First-principles data

ordered Ga₀.₈Al₀.₂As (I-4), biaxial ε∥ = +1%, (001) plane by LDA → me* 0.04 m_e
Ni3Cu5 (P4mm), +2% uniaxial strain along [110] by r²SCAN → average strain perpendicular to the loading direction -0.676 %